Computed values

Formula  Symmetry  Case  Method  Remark  Formation energy [eV]  experiment
hcp Ir  P63/mmc  neutral Ir vacancy, 36-atom cell, from the pure elements  PET-OMat-S (machine-learned potential)  -  1.25  Ir (Fm-3m): vacancy formation energy 1.97 eV
TaSi3C4  P3m1  neutral C vacancy (site 2 of 4), 32-atom cell, from the pure elements  AM05  doubtful: it includes the strain energy of another functional's geometry  2.12  -
InGa2As2Sb  P3m1, No. 156  neutral In on the As site (next to 1 Ga and 3 In), vs. pure elements, 24 atoms/cell  DFT-PBEsol  -  1.86  -
SrAl2Si2  P-3m1, No. 164  neutral interstitial Sr, vs. pure elements, 30 atoms/cell  DFT-PBE  doubtful: it includes the strain energy of another functional's geometry  2.29  -
ZnSnBi2  R3m, No. 160  neutral Sn vacancy, vs. pure elements, 28 atoms/cell  PET-OMat-S (machine-learned potential)  -  1.19  -
InGa5P5As  P3m1, No. 156  neutral As on the In site, vs. pure elements, 48 atoms/cell  DFT-PBE  -  1.51  -
SnSi5C6  P3m1, No. 156  neutral Sn vacancy, vs. pure elements, 48 atoms/cell  MACE-MPA-0 (machine-learned potential)  -  2.40  -
ZnAl6SiN8  Pm, No. 6  neutral N vacancy (site 5 of 6), vs. pure elements, 32 atoms/cell  PET-OMat-S+D3(BJ) (machine-learned potential)  -  5.23  -
WSSe  P-6m2, No. 187  neutral S vacancy (site 2 of 2), vs. pure elements, 48 atoms/cell  vdW-DF-C09  doubtful: it includes the strain energy of another functional's geometry  4.07  -
zinc blende ZnSe  -  neutral Se vacancy, 32-atom simulation cell, Se-rich chemical potentials  PET-OMat-S (machine-learned potential)  -  3.68  -
CsCl-type RuSi  Pm-3m, No. 221  neutral interstitial C atom, 32-atom simulation cell, Si-rich chemical potentials  WC  doubtful: it includes the strain energy of another functional's geometry  3.97  -
ordered PtS0.8Se1.2  P1, No. 1  neutral Pt vacancy (site 2 of 5), vs. pure elements, 30 atoms/cell  PBE+D3(BJ)  -  3.05  -